Calculated properties

reaction Ru(hfac)2(CO)2* → Ru(hfac)2(CO)* + CO* on Ru(0001) precovered with 15.7 Zn per nm², 1.59 nm² cell, hfac: hexafluoroacetylacetonate by r2SCAN+rVV10//rev-vdW-DF2 (remark: the same calculation in rev-vdW-DF2 missed its lab check on clean surfaces' barriers; it binds differently on the clean surface) => energy of the transition state less that on the clean surface, both relative to the gas 4.97 eV
aqueous conversion of [MoO(HPO4)(H2O)4] (distorted octahedral, singlet, ligand bound by 1 phosphoryl O, protonated at phosphoryl O) to [Mo(HPO4)(OH)2(H2O)3] (octahedral, triplet, ligand bound by 1 phosphoryl O, protonated at phosphoryl O), balanced by liquid water; ligand, in any protonation state: phosphate by PBE0-D3(BJ)/SMD//B3LYP-D4 with no outer waters (remark: not checked against measurements) => standard Gibbs energy change at 25 °C -22.1 kJ/mol
two-layer slab of CdI2-type PbCl2 stacked parallel as AbC BcA, bottom-up stacking notation, uppercase anions by HSE06 on r2SCAN+rVV10 geometries (remark: not checked against measurements) => valence band maximum relative to the vacuum above (at 0.88 of the way from Γ to K) -7.958 eV, share of the valence band maximum on layer 1 from the bottom 50 %, share of the valence band maximum on layer 2 from the bottom 50 %, conduction band minimum relative to the vacuum above (at Γ) -3.926 eV, share of the conduction band minimum on layer 1 from the bottom 50 %, share of the conduction band minimum on layer 2 from the bottom 50 %
clean aluminum (111) surface, ordered monolayer of the phosphonic acid C11H25O4P (R-PO(OH)2 → RPO3H* + ½ H2, R = 11-hydroxyundecyl), grafting density 3.63 molecules/nm², 1 per simulation cell by rev-vdW-DF2 => number of gauche bonds in the tails 0 per cell, mean number of bonds to the surface 2 per molecule, mean bond length from the molecule's O to the surface's Al 1.94 Å
copper(I) oxide (No. 224), pair made of sodium at the copper position and hydrogen at an interstitial site, ground-state configuration in each charge state by HSE (remark: it may have changed its form; not checked against measurements) => change in formation energy at a hydrostatic volume change of -1.5% (charge +1, Fermi level at the valence band top) 62 meV
amorphous In-Zn oxide (In:Zn = 5:1), O atom (bonded to 3 In; to 4 In without the defect; 1.87 Å from the defect) at interstitial H (charge +1; as a hydroxyl; nearest metals In at 2.6 Å, In at 2.7 Å, In at 2.7 Å, In at 2.8 Å and In at 2.8 Å) by r²SCAN (remark: not checked against measurements; a learned potential made the glass; without the cell's charged background, about 0.2 eV higher per unit of positive charge; with the core hole its sign may differ) => initial-state O 1s binding-energy shift (relative to its element's mean in the defect-free film) -0.02 eV, initial-state O 1s binding-energy shift (relative to the same atom without the defect) -0.04 eV
hydroxylated α-phase Al2O3(0001) at 15.3 bridging OH per nm², reaction O-SiH2(NEt2)* + H2O → O-SiH2(OH)* + HNEt2 (co-reactant's ligand exchange; following O-H* + SiH2(NEt2)2 → O-SiH2(NEt2)* + HNEt2; the grafted Si is bonded to one O of the surface), computational cell spanning 1.37 nm^2 by HSE06-D3(BJ)//r2SCAN+rVV10 => calculated gap of the thin slab with its surface states (before the step) 5.22 eV, highest occupied level of the slab (before the step, relative to vacuum) -5.94 eV, lowest unoccupied level of the slab (before the step, relative to vacuum) -0.72 eV, calculated gap of the thin slab with its surface states (at the transition state) 5.69 eV, calculated gap of the thin slab with its surface states (after the step, with any gaseous product gone) 5.93 eV, highest occupied level of the slab (after the step, with any gaseous product gone, relative to vacuum) -6.82 eV
CH3NH(ads) → CH3N(ads) + H(ads) on the Pt(111) surface by rev-vdW-DF2 (remark: not checked against measurements) => reaction energy (each species adsorbed separately) -0.30 eV
c-boron nitride, pair made of carbon at the boron position and silicon at the boron position, charge +1, spin 1/2, about Cs symmetry, nucleus: B with 4 N at 1.54 to 1.60 Å, 2.59 Å from the atom with the most spin, mean of 2 alike by DD-PBE0 on HSE06 geometries (remark: this charge is never the stable one) => isotropic ¹¹B hyperfine coupling a 5.01 MHz, axial ¹¹B hyperfine coupling b (A∥ = a + 2b) 1.26 MHz, quadrupole coupling eQVzz/h of ¹¹B -0.58 MHz, net spin on the atom (in its Voronoi cell) 0.009 electrons
tungsten on the zinc site with added hydrogen near the interface of a-HfO2 on a-InGaZn4O7, 2.7 Å into the a-InGaZn4O7 from interface 1 by HSE (remark: one site in one model; includes a wider rearrangement of the stack; an unsure charge correction; its depth differs with its charge; not checked against measurements) => passivation reaction energy (negative if exothermic) exchanging atoms with H2 molecules (Fermi level at mid-gap of amorphous InGaZn4O7) -1.29 eV
isolated Au adatom at the A step of stepped Zn(0001) (square microfacet) by GGA-PBEsol => energy at the step's foot relative to the terrace -1.067 eV
amorphous In-Zn oxide (In:Zn = 1:1), In atom (bonded to 5 O; 2.76 Å from the defect) at an O vacancy holding two H (charge +2; as one H on metal and a hydroxyl; the missing O was bonded to 3 In and 1 Zn; nearest metals Zn at 1.8 Å, In at 2.2 Å, In at 2.3 Å, In at 2.8 Å and In at 3.0 Å) by r²SCAN (remark: such values missed their lab check, which had only other elements; a learned potential made the glass) => quadrupole coupling C_Q of ¹¹⁵In 209 MHz, field-gradient asymmetry η 0.39
amorphous Ga-Zn oxide (Ga:Zn = 5:1), Ga atom (bonded to 5 O; 2.55 Å from the defect) at an O vacancy holding two H (charge +2; as one H on metal and a hydroxyl; the missing O was bonded to 3 Ga; nearest metals Ga at 1.8 Å, Ga at 1.8 Å, Ga at 2.5 Å, Ga at 3.3 Å and Ga at 3.4 Å) by r²SCAN (remark: not checked against measurements; a learned potential made the glass; without the cell's charged background, about 0.2 eV higher per unit of positive charge; with the core hole its sign may differ) => initial-state Ga 1s binding-energy shift (relative to its element's mean in the defect-free film) 0.35 eV, initial-state Ga 1s binding-energy shift (relative to the same atom without the defect) 0.25 eV
polar orthorhombic (Pca21) Hf0.75Zr0.25O2 with Si on 6.25% of the cation sites, zero stress, one Hf23Zr7Si2O64 SQS supercell, coherent switching, oxygen moving across the cation planes, Pbcm pathway by GGA-PBEsol (remark: not checked against measurements) => switching barrier 187.2 meV per formula unit, energy of the reversed state relative to the start, with the dopants left in place -0.6 meV per formula unit, spontaneous polarization (half the charge switched along c) 80.4 μC/cm²
amorphous WO3 with one added Ru atom, total charge +1, E_F halfway between the band edges, sample mean over cells with the metal at each cell's lowest-energy site by DD-PBE0 on r2SCAN geometries (remark: not checked against measurements; a learned potential made the glass; charge or spin leaves the guest in some cells; an electronic state is unsure; the glass settled further in some cells; this method may prefer other sites) => solution energy (against a free Ru atom) -5.56 eV
amorphous In-Ga-Zn oxide (In:Ga:Zn = 2:3:1), In atom (bonded to 5 O; 3.10 Å from the defect) at an O vacancy holding one H (charge -1; as H on metal; the missing O was bonded to 1 In, 1 Ga and 1 Zn; nearest metals In at 1.8 Å, Zn at 2.1 Å, Ga at 2.3 Å, In at 3.2 Å and In at 3.3 Å) by r²SCAN (remark: such values missed their lab check, which had only other elements; a learned potential made the glass; it may ionize in a larger cell; metals trap two of the electrons, and in HSE06 such forms are almost never as stable as charge +1; includes a lasting rearrangement of the glass; the sign means little, as η is near 1) => quadrupole coupling C_Q of ¹¹⁵In -161 MHz, field-gradient asymmetry η 0.94
Er-doped polar orthorhombic HfO2 (Pca2₁) with Er on 6.25% of cation sites and charge-compensating vacancies on 1.56% of O sites, Hf30Er2O63 SQS (one configuration), (001) film strained biaxially by +2%, collective polarization reversal with role reversal of polar and spacer layers by r2SCAN+rVV10 (remark: 4f levels left out) => volume per cation site (at the transition state) 34.71 Å³, calculated band gap (at the transition state) 3.88 eV
ferroelectric orthorhombic hafnia, pair made of magnesium at the hafnium position and an oxygen vacancy, charge -1, spin 1/2, on the O site with 3 Hf at a mean 2.10 Å, about C1 symmetry, nucleus: O with 3 Hf at 2.06 to 2.15 Å and 1 Mg at 2.47 Å, 4.18 Å from the atom with the most spin by r2SCAN on HSE06 geometries (remark: the electron may be partly the host's own) => quadrupole coupling eQVzz/h of ¹⁷O -1.33 MHz, net spin on the atom (in its Voronoi cell) 0.026 electrons
gallium nitride, pair made of zinc at the gallium position and fluorine at an interstitial site, charge -1, spin 1/2, about Cs symmetry, nucleus: N with 4 Ga at 1.94 to 1.96 Å, 2.76 Å from the atom with the most spin by PBEsol on HSE06 geometries => isotropic ¹⁴N hyperfine coupling a 12.1 MHz, axial ¹⁴N hyperfine coupling b (A∥ = a + 2b) 4.76 MHz, quadrupole coupling eQVzz/h of ¹⁴N 0.12 MHz, net spin on the atom (in its Voronoi cell) 0.091 electrons
monoclinic gallium(III) oxide, calcium at the gallium position, at the Ga site with 6 O neighbors (average distance 2.00 Å), spin moment 2 μB in the +1 charge state and 1 μB in the 0 charge state, with the 0 charge state in a metastable structure by DD-r2SCAN (remark: such values missed their lab check) => emission width at 0 K (electron capture at charge +1) 0.57 eV
interstitial Ge near the interface of HfO2/SiO2 on Si0.75Ge0.25(001) strained to Si, 1.4 Å into the amorphous SiO2 from interface 4, the lower (001) face of Si0.75Ge0.25 against SiO2, bonded to 3 O at charge +2, bonded to 1 H + 1 O + 2 Si at charge 0 by HSE (remark: one site in one model) => net spin moment (charge state +2) 0.00 μB, length of the Ge atom's shortest bond, to O (charge state +2) 1.918 Å, intrinsic atomic orbital (IAO) charge of the Ge atom (charge state +2) 0.94 e
glassy Na2Si2O5, one H2O molecule by r2SCAN+rVV10 (remark: not checked against measurements; a learned potential made the glass; for the intact gas, which may also react with the glass) => solution energy at the lowest site (from the free gas, negative if bound, median over 5 cells) -1.32 eV, solution energy at the lowest site with zero-point energy (from the free gas, negative if bound, median over 5 cells) -1.20 eV
wurtzite AlN (P63mc), interstitial Au, charge +1, no free-carrier scattering, 1e20 defects/cm³, averaged over directions by HSE06 (partly with r2SCAN force constants) + T-matrix and Boltzmann transport (remark: the same calculation in r2SCAN missed its lab check on dopants that give free carriers; the defect's scattering is probably a little low; rough, as an atom is too loosely held to be harmonic) => lattice thermal conductivity at 200 K 101 W/(m K), lattice thermal conductivity at 400 K 74.9 W/(m K), lattice thermal conductivity at 600 K 59.3 W/(m K)
Si(OH)3–CH3 + H3O⁺(aq) (Si–C acid hydrolysis, low-k OSG cluster model), 1 further explicit water, etchant at 1 mol/L, dissociative path by r2SCAN-D4/SMD//B3LYP-D4 (remark: this method missed its lab check; no saddle was found, so a constrained structure stands in for it; with so few waters the separated reactants lie too high, so the etchant seems too reactive) => Gibbs energy of the third transition state relative to the separated reactants (Si-O forms and H transfer, 25 °C) 145.5 kJ/mol
diamond (100) surface, initially bare with (2×1) symmetric dimers, with 11.9 × 10¹⁴ Cl atoms/cm² adsorbed, removal of one surface atom as CCl4(g), in-plane supercell area: 1.01 nm2 by rev-vdW-DF2//r2SCAN+rVV10 (remark: not checked against measurements; an upper bound; its electronic state is in doubt; r2SCAN+rVV10's magnetism here may be an artefact) => removal energy (at the easiest site found, with any ligands taken from the surface) 2.69 eV
rhombohedral Sb2Te3 (R-3m), interstitial K by r2SCAN+rVV10 => Bader charge of the K atom (defect charge +1) 0.71 e
hydroxylated (0001) surface of wurtzite ZnO with 5.6 bridging OH groups per nm², surface O atom (bonded to H and Zn, and to In of the adsorbate; donating an H bond to O; 0.5 Å above the adsorbate-free surface's top heavy atom) beside the adsorbed product of the step O-InMe(dmp)* + H2O → O-In(OH)(dmp)* + CH4 (earlier: InMe2(dmp) binds at O-H and loses Me as CH4; dmp = 3-dimethylaminopropyl), adsorbate coverage of 0.92 per nm² by HSE06 ΔSCF on r2SCAN+rVV10 geometries (remark: its lab check passed, but had no case like this; the slab has an unscreened polarization field; the slab's own field lowers the top's lines by roughly 0.2 eV against the substrate's; the product may have lower forms) => core-level O 1s binding energy (from the vacuum level of the adsorbate-free surface, calibrated to one measured line) 533.98 eV, core-level O 1s binding-energy shift (relative to the substrate's own line) 0.86 eV
hafnon (hafnium silicate), oxygen divacancy, charge +2, atom: Si with 2 O at 1.61 Å, 1.6 Å from the defect by r2SCAN ΔSCF (remark: such values missed their lab check; the frozen core may make Si's shifts 10 to 20% too large) => core-level Si 2p binding-energy shift (relative to the perfect crystal) 0.37 eV, initial-state part of the Si 2p shift (relative to the perfect crystal) 0.81 eV, final-state (screening) part of the Si 2p shift (relative to the perfect crystal) -0.44 eV
otherwise H-covered Si(111), band of the Si-Cl stretch of Cl bonded to Si (2 modes per cell) at the reacting site after the step SiH2Cl2(g) → SiH2Cl* + Cl* (at two neighbouring top atoms (bare Si and bare Si)), 1.2 nm² cell by rev-vdW-DF2 (remark: the product may have lower forms) => harmonic wavenumber (intensity-weighted mean) 515 cm-1
the third transition state in the aqueous cleavage of the Si-O bond of Si(OSiH3)F2-OSiH3 (a cluster model of SiO2) by acid hydrolysis with H3O⁺, 6 further explicit waters, etchant at 1 mol/L, associative path; at this point: H transfer by ωB97M-V/SMD//B3LYP-D4 => Si-O Wiberg bond order (bond to the leaving group) 0.45, intrinsic atomic orbital charge on the central Si 1.96 e, intrinsic atomic orbital charge on the leaving O -0.89 e
Ga_Si near the SiO2/Al0.25Ga0.75N heterointerface on the polar faces, 1.8 Å into amorphous SiO2 from interface 1 (metal-polar Al0.25Ga0.75N(0001)/SiO2), site bonded to 4 O by TASK (remark: one site in one model; involves a charge at which the stack's own anions bond to each other; the same calculation in HSE06 missed its lab check) => effective correlation energy U (charge 0) 0.47 eV
gallium arsenide, pair made of beryllium at the gallium position and an arsenic vacancy, charge +1, spin 1/2, about Cs symmetry, nucleus: Ga with 3 As at 2.45 to 2.46 Å, with the most spin by HSE (remark: this charge is never the stable one; the isotropic part lacks core polarization) => isotropic ⁶⁹Ga hyperfine coupling a 898 MHz, axial ⁶⁹Ga hyperfine coupling b (A∥ = a + 2b) 72.6 MHz